a-HfO2 slab with 6.7 surface OH per nm², reaction O-H* + Si2H6 → O-SiH3* + SiH4, 1.19 nm² surface unit cell, gas-phase pressure of 10 Pa | transition-state theory on optB88-vdW//r²SCAN+rVV10 (remark: r2SCAN+rVV10 missed its lab check on sticking probabilities; one patch of a glass that a learned potential made; with estimated vibrations) | base-10 logarithm of the unimolecular rate constant from the adsorbed state in s⁻¹ at 250 °C: 0.9
clean copper (111) surface, reaction [C3H2N2]H* + Ru(EtCp)2 → [C3H2N2]Ru(EtCp)* + EtCpH (Ru(EtCp)2 = bis(ethylcyclopentadienyl)ruthenium) at a full inhibitor layer of imidazole (bound by imidazole → C3H3N2* + ½ H2; 6.1 per nm²), 1.48 nm² surface unit cell, gas-phase pressure of 10 Pa | transition-state theory on rev-vdW-DF2//r²SCAN+rVV10 (remark: not checked against measurements; from a constrained structure, not a true saddle; with estimated vibrations) | base-10 logarithm of the unimolecular rate constant from the adsorbed state in s⁻¹ at 250 °C: -33.3